Crystal; Case; Method; Remark; Result
the reaction HCOOH* → HCOO* + H* on Ru(0001) precovered with 5.9 CH3 per nm²; 1.02 nm² cell; rev-vdW-DF2; "this method missed its lab check on clean surfaces' barriers; any barrier to entering the layer is left out"; energy of the activated complex relative to the reactant in the gas phase -0.57 eV
tetragonal SrTiO₃(001) in a reconstructed, hydroxylated SrO-terminated form with OH shared between two Sr and lattice OH, after Br substitution of 6.6 OH nm⁻²; 1.21 nm² cell; HSE06//r2SCAN+rVV10; a rebuilt layer, which a real surface needn't reach; change in the vacuum level from the unmodified surface, with potentials aligned deep in the slab 2.92 eV
supported Sn_2 cluster on bare RuAl(110); lowest flat-lying form; DFT (PBEsol); -; "shortest Sn-Sn distance in the cluster 3.20 angstrom; closest contact with a surface Ru atom 2.59 angstrom; sum of the Bader charges of the cluster atoms 0.54 e; μ_spin(cluster), Hirshfeld 0.0 μB; cluster–substrate binding energy excluding the relaxation of the detached cluster (positive = bound) 7.01 eV"
vacancy-compensated Y-doped Pca2₁ HfO₂, Y on 6.25% of cation sites and vacancies on 1.56% of O sites; clamped to the polar phase's (001) plane at -3% biaxial strain, in its own lowest orientation, one quasi-random Hf30Y2O63 cell; DFT-LDA; not checked against measurements; energy relative to the polar orthorhombic Pca2_1 film -63.2 meV per formula unit
gaseous NF2; name: nitrogen difluoride; binary-encounter-Bethe (BEB) theory on Hartree-Fock orbitals with an ωB97M-V threshold; this method missed its lab check; maximum total ionisation cross section by electron impact 3.49 Å²
dissociation of Ir(acac)3* into Ir(acac)2* and acac* on Ir(111) with 23.0 preadsorbed B atoms per nm²; 1.61 nm² cell, acac: acetylacetonate; harmonic transition-state theory on optB88-vdW//rev-vdW-DF2; "the same calculation in rev-vdW-DF2 missed its lab check on clean surfaces' barriers; the layer has a lower arrangement that the search missed; the search may have missed a lower arrangement of the layer; the path may rise further; only an estimate, as no saddle converged; may be too fast, as any rise to the separated fragments isn't counted"; "log10 of the forward rate constant in s⁻¹ at 200 °C -3.4; log10 of the forward rate constant in s⁻¹ at 300 °C -0.6; log10 of the forward rate constant in s⁻¹ at 400 °C 1.3; log10 of the reaction probability per incident gas molecule at 300 °C -2.4"
2H-phase MoTe₂ (P63/mmc) with 2.08% Ge-for-Te substitution (dopant concentration 5.4×10²⁰ cm⁻³); bulk layered crystal, periodic array of neutral dopants, at the undoped r2SCAN+rVV10 lattice, no spin-orbit coupling; TASK on r2SCAN+rVV10 geometries; not checked against measurements; "doping-induced valence band edge shift (aligned at the host cores) -0.021 eV; retained spectral weight at the valence band maximum (VBM) 95 %; Ge contribution to the valence band maximum 0.2 %; change in CBM energy due to doping, with the host atom cores as reference -0.015 eV; remaining spectral weight at the bottom of the conduction band 87 %; fraction of the conduction band edge state on germanium 0.7 %"
reaction CN* → C* + N* on Ru/Si-terminated CsCl-type RuSi(110) precovered with 14.4 Si per nm²; 0.97 nm² cell; harmonic transition-state theory on rev-vdW-DF2; "this method missed its lab check on clean surfaces' barriers; the surface itself rearranges; an adsorbed state may be short-lived; only an estimate, as no saddle converged"; "log10 of the forward rate constant in s⁻¹ at 200 °C -3.5; log10 of the forward rate constant in s⁻¹ at 300 °C -0.9; log10 of the forward rate constant in s⁻¹ at 400 °C 0.9"